Formula  Symmetry  Theory  Cell volume per atom [A^3/atom]
NaLiMg3Te4  P-43m  HSEsol  31.8